Computed values

clean Rh(111) surface, Cl atom (in Cl4Ta; bonded to Ta, and to Rh of the surface; one of 3 alike) of the adsorbed product of the step TaCl5 → TaCl4* + Cl*, θ = 1.01 nm⁻² by r²SCAN on r²SCAN+rVV10 geometries (remark: the product may have lower forms) -> ground-state Bader charge of Cl -0.52 e, atoms-in-molecules (AIM) charge on Cl with the core vacancy present and its charge counted -0.02 e, increase in the adsorbate's Bader electron population with the core hole (an overestimate of the charge transfer) 0.68, initial-state ΔBE(Cl 2p3/2) range across like atoms (max − min) 0.14 eV
baddeleyite-type hafnium(IV) oxide, carbon substituting for oxygen next to titanium substituting for hafnium, charge -1, spin 1/2, on the O site with 4 Hf at a mean 2.20 Å, about C1 symmetry, nucleus: Ti with 6 O at 1.93 to 2.36 Å and 1 C at 1.98 Å, part of the defect, 1.98 Å from the atom with the most spin by DD-PBE0 on HSE06 geometries (remark: this charge is never the stable one) -> atomic spin population (Voronoi partitioning) -0.028 electrons
elementary step *SiClOCH(CH3)2 → *SiOCH(CH3)2 + *Cl on the Si/Ti-terminated (131) facet of TiSi2 (C54 structure, a < b < c) by optB88-vdW//rev-vdW-DF2 (remark: not checked against measurements) -> ΔE_rxn (species adsorbed separately) -0.60 eV
wolfram [Im-3m], vacancy-mediated migration of calcium, substitutional on the W site, paired with V_W by r2SCAN meta-GGA -> Bader charge on Ca at the saddle point 1.10 e, local magnetic moment on Ca in the transition state 0 Bohr magnetons, saddle-point relaxation volume 1.4 Å3, shortest Ca–W separation in the transition-state geometry 2.78 Å
hydroxylated monoclinic ZrO2(-111), with 4.5 bridging OH per nm², C atom (bonded to 3 H and N; C-N 1.47 Å; one of 3 alike) of intact adsorbed Zr(NEtMe)4, coverage 0.75 per nm² by r²SCAN ΔSCF on r²SCAN+rVV10 geometries (remark: not checked against measurements; a bond of the surface opens) -> ΔE_B(C 1s) referenced to the mean of 4 C atoms bonded to 3 H and N in gas-phase TEMAZ -1.13 eV, initial-state part of the C 1s shift (relative to C bonded to 3 H and N in gaseous Zr(NEtMe)4, a mean over 4 such atoms) 0.11 eV, final-state (screening) part of the C 1s shift (relative to C bonded to 3 H and N in gaseous Zr(NEtMe)4, a mean over 4 such atoms) -1.24 eV
N-doped antipolar Pbca HfO2 (3.12% of anion sites) with charge-compensating vacancies on 1.56% of the O sites, clamping: polar-phase (001) plane at 0% biaxial strain, orientation: lowest in energy for this phase, cell: Hf32O61N2 by r2SCAN meta-GGA (remark: not checked against measurements) -> film energy relative to the polar orthorhombic phase (Pca2_1) film -11.7 meV per formula unit
GaSb (F-43m) with Mg on 6.25% of the Ga sites (1.1×10²¹ cm⁻³), periodic array of neutral dopants, at the undoped r2SCAN+rVV10 lattice by r2SCAN meta-GGA (remark: the same calculation in HSE06 missed its lab check) -> change in conductivity effective mass on including SOC (pristine host, rigid-band model, same hole density) 29 %
aqueous GeH(SiH3)2-SiH3 + HF + H3O⁺ reaction (Ge–Si cleavage, SiGe cluster model), 3 further explicit H2O molecules, [etchant] 1 M, preassociated, dissociative path by B3LYP-D4/C-PCM (remark: this method missed its lab check; ωB97M-V's barriers for Ge and SiGe are far above those from measured etch rates) -> G(top) − G(bottom) at 25 °C for the two points that set the ωB97M-V barrier 188.1 kJ/mol
O vacancy near the interface between monoclinic ZrO2(001) and amorphous SiO2, ZrO2 on top, z = 0.6 Å into a-SiO2 (z = 0 at interface 2), bonding neighbors: 1 Si, 1 Zr by TASK (remark: one site in one model; a metastable level in HSE06; not converged with the cell's size; the same calculation in HSE06 missed its lab check) -> Fermi level above the monoclinic ZrO2 VBM at which charge states +2 and +1 have equal formation energy 4.03 eV
second transition state in the aqueous cleavage of the Si-O bond of Si(OH)3-OAl(OH)3⁻ (a cluster model of a silicate of Al) by F⁻, 3 further explicit waters, etchant at 1 mol/L, associative path; at this point: H transfer by B3LYP-D4/C-PCM (remark: continuum solvation is poor at so high a charge) -> Si–O_LG distance (LG: leaving group) 1.849 Å, imag. freq. (abs. value) 192 cm⁻¹
Zr diffusion along the coincidence interface of Mo(001) with TiN(001), lattices matched 8:9 by surface cells, in-plane rotation 45°, TiN lattice strained to fit by -0.7% and -0.7% by DFT (PBEsol) (remark: the same calculation in r2SCAN missed its lab check; an idealized interface) -> substitutional zirconium energy relative to the most stable zirconium state there 0.00 eV, energy of the Zr_Mo–v_Mo pair above the most favourable Zr configuration there 1.01 eV
Si3N4/Al0.25Ga0.75N (polar faces), Si dangling bond (backed by three N) (charge 0; spin moment 1 μB; 5.1 Å into the amorphous Si3N4 from the interface at the N face (000-1) of Al0.25Ga0.75N; nearest its centre are Si at 0.0 Å, N at 1.7 Å and N at 1.7 Å) in a stack by PBEsol on HSE06 geometries (remark: atoms' shifts narrowly missed their lab check; one small model of the interface) -> change in initial-state Si 2p binding energy caused by the defect at one atom 0.0 Å from its centre 0.24 eV, initial-state contribution to the defect-induced N 1s binding-energy shift ΔE_B, averaged over 2 atoms 1.7 Å from the defect center (algebraically lower of 2 distinct shifts at that distance) 0.07 eV, defect-induced initial-state N 1s binding-energy shift for one atom 1.7 Å from the defect center (higher-valued of 2 site types at that distance) 0.14 eV, initial-state contribution to the defect-induced Si 2p binding-energy shift ΔE_B, averaged over 2 atoms at a distance of 2.7 Å from the defect center 0.01 eV, change in initial-state Si 2p binding energy caused by the defect at one atom 2.8 Å from its centre 0.02 eV, change in initial-state N 1s binding energy caused by the defect at one atom 2.9 Å from its centre 0.03 eV